Sr2NiGe3 (Pnnm) was studied in DFT-PBE, where its enthalpy of formation equals -0.46 eV/atom.